Computed values

Compound, Method, Energy relative to the starting structure [eV]
"Si: silicon with 1 As and 1 B added, and 3 Si removed, structure 9d86e5", PBEsol, -0.30